First-principles data

Crystal  Symmetry  Case  Theory  Remark  Result
AgCNO  P21/m  Co-for-Ag substitution, 1/8 substitution  rVV10  -  net spin moment of the cell 2 μB; largest spin moment on one atom 1.758 μB
barium hexafluorosilicate (BaSiF6)  Fm-3m  (110) surface, 9.0 Å thick film  r2SCAN+D4  -  surface energy 0.57 J/m²
LuO4P4Y3Zn4  Pm  -  r2SCAN meta-GGA  -  density 5.686 g/cm³; mean distance to the nearest neighbour 2.297 Å; lattice constant a 6.690 Å; lattice constant b 3.864 Å; lattice constant c 10.31 Å; β of the conventional cell 102.5 °
PtCuPS2  Cmc21  neutral Cu-on-Pt antisite, 30-atom cell, from the pure elements  DFT (PBEsol)  -  defect formation energy 2.16 eV
InGa2As3  C2  (100) surface, 12.3 Å film  HSE06 hybrid DFT  -  electron affinity 3.81 eV
potassium metathioborate (KBS2)  R-3c  Na-for-K substitution, 1/6 substitution  MN15-L  -  calculated widest gap near the Fermi level 3.245 eV; calculated gap between filled and empty levels 3.245 eV
B3Hf2  Cmcm  Ga-for-B substitution (site 3 of 3), 1/30 substitution  HISS  -  density of states within about 0.4 eV of the Fermi level 0.175 states/eV per atom
O8SiTi2Zr  Cmmm  -  HSE06 hybrid DFT  -  calculated widest gap near the Fermi level 3.438 eV; calculated gap between filled and empty levels 3.438 eV
MgIr2Zn6  R-3m  (11-20) surface, 10.9 Å film  HSE06 hybrid DFT  -  calculated band gap 0.00 eV
Fe3IrSc2  R-3m  Mn-for-Fe substitution, 1/12 substitution  DFT (PBEsol)  -  lattice constant a 4.847 Å; lattice constant c 12.56 Å; mean distance from the doped site to its 6 nearest neighbours 2.448 Å; change in volume per atom 0.046 %
InMgZn (11-20) surface  P-6m2  13.9 Å thick film  PET-OMat-S (machine-learned potential)  -  surface energy 0.50 J/m²
Mg2NF  I41/amd  -  DFT (PBEsol)  -  median energy of the optical transitions 7.683 eV
BiSbSc2Te6  Cm  ultrathin sheet, number of layers: 2  HSE06+D3  -  mean distance to the nearest neighbour 2.907 Å; height between the outermost atoms 17.61 Å; mean spacing of the layers 10.38 Å
Ba2AlSiP  P21/m  (010) surface, 4.3 Å film  r2SCAN meta-GGA  -  electron affinity 1.40 eV
AuCu3  I4/mmm  Cd substituting for Cu (site 1 of 2), 1 in 24  DFT-LDA  -  density of states within about 0.4 eV of the Fermi level 0.281 states/eV per atom
Ni9W4 (10-11) surface  R-3m  7.9 Å thick film  r2SCAN+rVV10  doubtful: it includes the strain energy of another functional's geometry  surface energy 3.17 J/m²
B4Co4TaY  P4/mmm  -  mBEEF  -  density of states within about 0.4 eV of the Fermi level 0.462 states/eV per atom
Hf3S4Se4Ti  Cm  ultrathin sheet, 1 layer thick  PET-OMAD-S+D3(BJ) (machine-learned potential)  -  cleavage energy 0.71 J/m²
Co4PdZr  F-43m  neutral C at an interstitial site, 24-atom supercell  v2-sregTM  -  density of states within about 0.4 eV of the Fermi level 1.020 states/eV per atom; spin polarisation near the Fermi level -56.49 %; net spin moment of the cell 21.39 μB; largest spin moment on one atom 1.705 μB
GeMg2N4Si  Pmn21  -  DFT (PBEsol)  -  bulk modulus 166 GPa
Mo3Ta4 (100) surface  C2/m  5.1 Å thick film  r2SCAN meta-GGA  -  mean distance to the nearest neighbour 2.656 Å; distance between the film's outermost nuclei 3.880 Å; shortest distance between two atoms 2.610 Å
Mg4Zn3HgF8  R-3m  -  DFT (PBEsol)  -  highest zone-centre vibration of the computed cell 536.1 cm⁻¹
SiSn  I213  (001) surface, 7.1 Å film, hydrogen-capped  r2SCAN+SOC  -  calculated band gap 0.36 eV
HgZn5S4Te2  R3  P substituting for S (site 1 of 2), 1 in 8  DFT-LDA  doubtful: it includes the strain energy of another functional's geometry  substitution energy 1.93 eV
Sr2Pd3AuGa4  P-4m2  -  N12  -  density of states within about 0.4 eV of the Fermi level 0.508 states/eV per atom
AuIr3Y4  P4/mmm  -  PET-MAD-S 1.6 (machine-learned potential)  -  energy of formation -0.92 eV per atom
WMnFeAl  F-43m  (110) surface, 10.3 Å film  DFT (PBEsol)  -  calculated band gap 0.00 eV
hexagonal gallium(III) sulfide  -  Ti-for-Ga substitution (site 1 of 2), 1/12 substitution  PBEsol+DMFT  -  largest lasting moment of a d shell in the paramagnet 0.988 μB; largest instantaneous moment of a d shell 1.523 μB
isoferroplatinum (FePt3)  -  Sc-for-Fe substitution, 1/8 substitution  r2SCAN+rVV10  not the ground state; doubtful: it includes the strain energy of another functional's geometry  substitution energy -3.28 eV
RuB2  Pmmn  Sb substituting for Ru, 1 in 8  DFT-LDA  -  density of states within about 0.4 eV of the Fermi level 0.328 states/eV per atom
Cl2Cs2F4Ti (010) surface  C2/m  10.3 Å thick film  HSE06 hybrid DFT  -  electron affinity 3.35 eV
Mn2Fe3Pd3Ni2  P4mm  (110) surface, 5.7 Å film  SevenNet-0 (machine-learned potential)  not the ground state  surface energy 1.37 J/m²